Computed values

According to BEEF-vdW on rev-vdW-DF2 geometries, an ordered monolayer of the thiol C10H5F17S (R-SH → RS* + ½ H2, R = 1H,1H,2H,2H-perfluorodecyl) on bare tetragonal W2N(001), of the β-Mo2N type (remark: this kind of calculation missed its lab check) has a most stable coverage by energy per molecule (among 2.18, 2.73 and 3.64) of 2.73 molecules/nm².
At the r2SCAN+rVV10 level, a shorted capacitor of wurtzite Al0.67Sc0.33N (0001) on Pt(111) and under W-ended WN(0001) (8 cation planes thick, ordered alloy with zigzag chains of the rarer cation, fcc Pt and NiAs-type WN strained to fit the film, abrupt single-domain model, polarized away from the top interface) (remark: not checked against measurements) shows an out-of-plane polarization ratio P_mid-film/P_bulk of 107 %.
At the ωB97M-V/SMD//B3LYP-D4 level, the aqueous-phase scission of the Si-C linkage by HF2⁻ in the Si(OH)3-CH3 cluster representing an organosilicate low-κ dielectric (extra explicit waters: 6, etchant: 1 M, mechanism: associative) (remark: this method missed its lab check) shows a relative electronic energy of the pre-reactive complex (separated reactants set to zero) of -44.8 kJ/mol, a ΔE‡_el (separated reactants → TS1, Si-F bond formation) of 11.4 kJ/mol, an electronic energy of the adduct intermediate relative to the separated reactants of -12.1 kJ/mol, an electronic energy ΔE_el of the second TS (H transfer with rupture of the Si–C bond) referenced to the infinitely separated reactants of 91.2 kJ/mol and an electronic energy ΔE of the product complex referenced to the free reactants of -141.1 kJ/mol.
According to r2SCAN+rVV10, GaEt3 adsorbed on fluorinated monoclinic ZrO2(-111), with 18.0 F per nm² (coverage 0.75 per nm², intact) (remark: the surface is metastable, as it has a lower form) has an adsorption-induced deformation energy of the surface of 0.14 eV, an E(adsorbate in adsorbed geometry) − E(relaxed free adsorbate) of 0.11 eV, an interaction energy (E_int) of the distorted fragments, adsorbate and surface of -1.01 eV and a nonlocal correlation contribution to the adsorption energy (dispersion) of -0.51 eV.
According to one-shot HSE06 on r2SCAN+rVV10 orbitals and geometries, an isolated slab with 6 metal-atom layers built from bulk P42/nmc HfO2 in the (101) orientation (indices referred to a 3.6 × 3.6 × 5.2 Å cell, clean surfaces, 2 In substituting for Hf and 1 O vacancy per 45 Å² surface cell, dopants in the second cation layer from the surface) (remark: the same calculation in r2SCAN+rVV10 missed its lab check; the doped film is only metastable; the doped film is only metastable with the dopants in the middle; includes a rearrangement of a face with the dopants in the middle) has a segregation energy of indium relative to the middle of the film, negative if favourable of -0.398 eV per In.
At the HSE06 on r2SCAN geometries level, an H atom (neighbours Zn at 1.73 Å (which has 3 O), In at 2.13 Å (5 O), In at 2.28 Å (4 O); nearest O at 2.69 and 2.83 Å) at an O vacancy holding one H (charge +1; as H on metal; the missing O was bonded to 2 In and 2 Zn; nearest metals Zn at 1.9 Å, In at 2.2 Å, In at 2.3 Å, Zn at 2.7 Å and In at 3.8 Å) in amorphous In-Zn oxide (In:Zn = 5:1) (remark: such values missed their lab check, which had only other elements; a learned potential made the glass) shows a C_Q (e²qQ/h) of ²H of 0.033 MHz and an EFG asymmetry parameter η of 0.63.
According to DFT-HSE06, Ba on As's site in monoclinic As2Se3 in P21/c (on the 4e site with 3 Se neighbours at a mean 2.42 Å) (remark: not checked against measurements) has a most positive stable charge of 1 e and a lowest value of q among the stable charge states of -1 e.
According to RPBE//rev-vdW-DF2, the reaction MoCp(CO)2(NO)* → MoCp(CO)(NO)* + CO* on Mo(110) precovered with 9.1 CO per nm² (slab cell with a surface area of 1.75 nm²) (remark: the barrier may be too high, as the path starts above the reactants' lowest state; any barrier to entering the layer is left out) has an apparent activation barrier, referenced to the gas-phase reactant of 0.31 eV.
According to r2SCAN molecular dynamics, the recoil ejection of Si2HCl3 from the surface of clean Si(100)-p(2×2) buckled-dimer surface after addition of 6.8 HCl per nm² (single trajectory, recoil energy 23.22 eV, whole Si2HCl3 group kicked along the outward surface normal, 2 Si–Si bonds to the surface, group's Si atom 3.16 Å below the topmost atom, 1.18 nm² cell, 0 K) has a strongest force attracting the Si2HCl3 species back towards the surface of 3.59 eV/Å, a Si2HCl3 height relative to its initial position at maximum force of 1.21 angstrom, a polar angle of the Si2HCl3 flight direction upon escape from the surface of 1 deg, an E_∥ of Si2HCl3 as it clears the surface of 0.00 eV, an internal (rotational + vibrational) kinetic energy of the ejected Si2HCl3 as it comes clear of 0.26 eV and a lattice kinetic energy as the departing Si2HCl3 clears the slab of 0.39 eV.
According to DFT-HSE06, the Mg-N pair (Mg_Si–N_C) in 4H-silicon carbide (4H polytype, charge 0, spin 1/2, on the hexagonal site of C and the quasi-cubic site of Si, about C1 symmetry, nucleus: C with 3 Si at 1.85 to 1.87 Å and 1 Mg at 2.18 Å, with the most spin) has a smallest-magnitude principal component of the carbon-13 HFC tensor of -5.65 MHz, an intermediate-magnitude principal value of the ¹³C hyperfine tensor of -5.69 MHz, a ¹³C hyperfine tensor eigenvalue with the largest absolute value of 149 MHz and a core-polarization correction to the ¹³C Fermi-contact hyperfine coupling of -59.1 MHz.
According to ωB97M-V/C-PCM//B3LYP-D4 with no outer waters, the aqueous equilibrium [WO3(H3SiO4)]⁻ + H4SiO4 ⇌ [WO2(H3SiO4)2(OH)]⁻ (ligand, in any protonation state: silicate) (remark: not checked against measurements, and ωB97M-V/SMD's mean absolute error on binding constants is 9.3 log units) has a base-10 logarithm of the equilibrium constant at 25 °C of 2.3.
According to PW6B95-D3(BJ)//ωB97X-D3(BJ), the gas-phase oxidative addition Rh(C2H4)2(acac) + GeH4 → RhH(C2H4)2(GeH3)(acac) (acac: acetylacetonate) (remark: the same calculation in ωB97M-V missed its lab check on activation energies) has a H(TS) − H(separated reactants) at 298 K on the singlet (S = 0) surface of 39.0 kJ/mol.
At the r2SCAN-D4//ωB97X-D3(BJ) level, the reactant complex of the gas-phase abstraction Zn(C2H5)2 + NH2 → Zn(C2H4)(C2H5) + NH3 (doublet) (remark: not checked against measurements) shows a relative enthalpy at 298 K (vs. separated reactants) of -105.5 kJ/mol.
According to r2SCAN with semicore states, an O atom (bonded to 2 In and 2 Ga at 1.91 to 2.28 Å) in amorphous mixed oxide of indium, gallium and zinc in the atomic proportions 3:2:1 (defect-free quenched configuration #3) (remark: such values missed their lab check; a learned potential made the glass; the sign means little, as η is near 1) has a ¹⁷O NMR quadrupolar coupling parameter C_Q of 2.50 MHz.
At the HSE06 on r2SCAN geometries level, an In atom (bonded to 5 O; 3.88 Å from the defect) at an O vacancy with one H 4.1 Å away (charge -1; as H on metal; the missing O was bonded to 1 In and 3 Zn; the metals nearest to the vacant site are In at 1.4 Å, Zn at 1.8 Å, Zn at 2.1 Å, Zn at 2.7 Å and Zn at 3.3 Å) in indium zinc oxide (amorphous, 1 In per 3 Zn) (remark: such values missed their lab check, which had only other elements; a learned potential made the glass; it may ionize in a larger cell; metals trap two of the electrons, and in HSE06 such forms are almost never as stable as charge +1) shows a C_Q (e²qQ/h) of ¹¹⁵In of -232 MHz.
At the r2SCAN+rVV10 level, a ferroelectric Pca2_1 Hf0.5Zr0.5O2(001) film sandwiched between O-terminated IrO2(100) electrodes under short-circuit conditions (8 cation planes thick, ordered alloy, rutile IrO2 strained to fit the film, abrupt single-domain model, polarization counted from cubic fluorite, with 1/2 N added for each outermost cation at its top interface, polarized toward the top interface, at the interface that the polarization points toward) (remark: not checked against measurements; the film reconstructed here) shows a d(outermost film cations–first electrode plane) of 1.81 angstrom, a buckling of the interfacial electrode plane of 0.22 angstrom, a Bader charge summed over the near half of the electrode, per interface area of -0.83 e/nm², a ⟨q_Bader⟩ of the film's outermost N atoms of -0.51 e, a ⟨q_Bader⟩ of the film's outermost O atoms of -1.17 e and a height of the film's outermost N atom relative to its last cation plane of 1.44 angstrom.